gaseous GaF2I, name: difluoroiodogallium
functional: ωB97M-V//ωB97X-D3(BJ)
remark: not checked against measurements; probably a little low, as the bonds to iodine come out too short
EA_v: 0.65 eV
anion vertical electron detachment energy (VEDE): 3.12 eV